Computed values

At the optB88-vdW//rev-vdW-DF2 level, Cl–Si bond scission of SiCl* to Cl* + Si* over Mo(321) (remark: not checked against measurements) shows a reaction energy with each species adsorbed separately of -1.40 eV.
At the optB88-vdW//rev-vdW-DF2 level, BN(C(CH₃)(NCH₃))(CH₃)* → Me-amd* + B* on Ru(0001) (Me-amd: N,N'-dimethylacetamidinate) (remark: not checked against measurements) shows a reaction energy with each species adsorbed separately of 0.66 eV.